Simulation summary

Au2 Rb6 Se1 (space group R3̄m) by r2SCAN+rVV10 → volume 45.4 Å3/atom